DFT (PBEsol) run on tungsten (W) (space group Im-3m, cubic), Ni substituting for W at a ⟨100⟩ edge dislocation, b = ⟨100⟩, line direction ⟨011⟩, slip plane (011), defect spacing of 8.9 Å along the line finished: Ni nearest-neighbour distance at the dislocation core = 2.49 Å, Löwdin charge on Ni at the dislocation core = 0.46 e, distance from the dislocation core center to the most stable site = 1.8 Å, ΔV/V (Voronoi) of its most favorable site in the clean core = -5.7 %
DFT (r2SCAN) run on gallium arsenide (GaAs) (space group F-43m, cubic), nickel on the gallium sublattice at the Ga-core Lomer dislocation, Burgers vector 1/2⟨110⟩, line along ⟨110⟩, glide plane (001), core structure: 5/7 ring, one defect per 16.0 Å of line (remark: the crystal between the cell's cores is strongly sheared) finished: d_min(Ni–X) in bulk, X = any neighboring atom, charge state -1 = 2.35 Å, net charge on the nickel atom from Löwdin population analysis, for the bulk defect with total charge -1 = 0.81 e, Hirshfeld-projected atomic moment of nickel in the bulk for defect charge -1 = 1.25 μB
DFT (r2SCAN) run on added Ni atom in borophosphosilicate glass, 3 B + 2 P per 14 Si, in the +1 charge state, mean over the most stable site of each cell (remark: this method missed its lab check; the glass is a bond-switching model) finished: NN distance around Ni = 1.91 Å
DFT (r2SCAN) run on interstitial Ni in amorphous HfAl2O5, in the +2 charge state, mean over the most stable site of each cell (remark: this method missed its lab check; a learned potential made the glass) finished: NN distance around Ni = 1.92 Å
DFT (r2SCAN) run on gallium nitride (GaN) (space group P6_3mc, hexagonal), Ni replacing Ga at an edge-type threading dislocation with an a-type Burgers vector, Burgers vector 1/3⟨11-20⟩, line along [0001], glide plane (1-100), core structure: 8 ring, one defect per 10.4 Å of line finished: shortest bond length of Ni at the dislocation core in the -1 charge state = 1.85 Å, net atomic charge of Ni at the dislocation core from Löwdin population analysis, charge state -1 = 1.11 e, Hirshfeld-projected atomic moment of nickel at the dislocation core for defect charge -1 = 1.38 μB, distance of the lowest-energy site from the dislocation core centre, charge state -1 = 0.5 Å, percentage excess in Voronoi volume, in the pristine core, at its preferred site in charge state -1 = 6.8 %